Calculated properties

When the sodium chromium selenide NaCrSe2 [#166] (+0.75% strain applied along the [1-100] axis) is calculated with DFT-PBEsol (remark: doubtful), the hole effective mass (harmonic mean over directions) is 2.696 m_e.

We ran LAK on rutile hafnium oxide and found that its hole effective mass (harmonic mean over directions) is 1.969 m_e.

We ran r²SCAN+rVV10 on W4SeS7 [Cm] and found that its hole effective mass (harmonic mean over directions) is 0.675 m_e.

In experiments on NiF2 (P42/mnm), the shear modulus is 45.9 GPa, the ordered moment is 2 μB (rutile, for Ni) and the Poisson's ratio is 0.331 (rutile, 300 K, Hill average from single-crystal elastic constants, ultrasonic pulse). We ran DFT-r2SCAN on rutile nickel fluoride and found that its hole effective mass (harmonic mean over directions) is 6.107 m_e, its Hill shear modulus is 42.68 GPa, its Hill Young's modulus EH is 115.4 GPa, its largest atomic spin magnetic moment is 1.739 μB and its Poisson's ratio (Hill) is 0.352.

We ran DFT-PBE on the tantalum vanadium oxide Ta3VO10 [#38] (remark: doubtful) and found that its hole effective mass (harmonic mean over directions) is 7.369 m_e.

We ran DFT-PBE on GeO8Ti2Zr [#44] (at the lattice parameters of HfZrTi2O8) and found that its hole effective mass (harmonic mean over directions) is 2.337 m_e.

When the indium gallium aluminum arsenide InGa2Al2As5 [#8] is calculated with DFT-PBE, the hole effective mass (harmonic mean over directions) is 0.102 m_e.

When the bismuth iron aluminum oxide Bi2FeAlO6 [#146] (+3% (0001) biaxial strain, out-of-plane dimension fixed) is calculated with vdW-DF-cx (remark: not the ground state; doubtful), the hole effective mass (harmonic mean over directions) is 4.463 m_e.